Crystal	Space group	Method	Result
CoRh6Pt	P4/mmm	r2SCAN	Co–Rh nearest-neighbor distance 2.64 Å; shortest Rh–Rh distance 2.64 Å; Rh–Pt nearest-neighbor distance 2.69 Å
Pd8AgGe2	Immm, #71	r2SCAN	Pd–Ge nearest-neighbor distance 2.55 Å; Pd–Ag nearest-neighbor distance 2.71 Å
LaMgZn2Ge2	P-3m1	r2SCAN	Zn–Ge nearest-neighbor distance 2.56 Å; Mg–Zn nearest-neighbor distance 2.84 Å; La–Ge nearest-neighbor distance 3.21 Å
Sr2MgNiIn6	P-3m1, #164	r2SCAN	Ni–In nearest-neighbor distance 2.55 Å; Mg–In nearest-neighbor distance 3.02 Å; Sr–In nearest-neighbor distance 3.48 Å
Ba5V5O14	P1, #1	r2SCAN+U	V–O nearest-neighbor distance 1.70 Å; Ba–O nearest-neighbor distance 2.64 Å
Ca2InGe2	P4/mbm, #127	r2SCAN	shortest Ge–Ge distance 2.52 Å; In–Ge nearest-neighbor distance 2.89 Å; Ca–Ge nearest-neighbor distance 3.08 Å
CsRb3Ag2As2	Pm	r2SCAN+rVV10	Ag–As nearest-neighbor distance 2.53 Å; Rb–As nearest-neighbor distance 3.52 Å; shortest Rb–Rb distance 3.60 Å; Cs–Rb nearest-neighbor distance 3.62 Å
Ba2PdH6	Cmce	r2SCAN	Pd–H nearest-neighbor distance 1.66 Å; Ba–H nearest-neighbor distance 2.63 Å